DFT results

intermetallic Ti₅Ru₃ (Im3̄m)
functional: HSE12s
net moment: 0.40 μB/atom